Calculated properties

Task: estimate the LAK on r2SCAN geometries result for an O atom (bonded to 1 In, 1 Ga and 1 Zn; 2.77 Å from the defect) at an O vacancy (charge +2; the missing O was bonded to 2 In and 1 Ga; nearest metals Ga at 2.4 Å, In at 2.5 Å, In at 2.5 Å, Ga at 3.0 Å and Zn at 3.1 Å) in non-crystalline InGaZnO₄ (remark: such values missed their lab check; a learned potential made the glass).
Answer: C_Q(¹⁷O) -3.58 MHz